Crystal	System	Functional	Remark	Franck–Condon (vertical) charge transition level, -2 → -3, above the InAs valence band edge [eV]	Reorganization energy in the final charge state, q = -2 → -3 [eV]	Franck–Condon (vertical) charge transition level, -3 → -2, above the InAs valence band edge [eV]	Reorganization energy in the final charge state, q = -3 → -2 [eV]	ΔQ between the relaxed geometries of charge states -2 and -3 [amu^½ Å]
In vacancy near the interface of HfO2 on In-terminated InAs(001)	1.0 Å deep in InAs from its bottom cation-terminated (001) interface with HfO2 (interface 2), site with 2 As and 2 O nearest neighbors	HSE06	one site in one model; one charge is only metastable; includes a wider rearrangement of the stack; this method missed its lab check; includes rebonding	1.09	0.53	0.15	0.41	7.7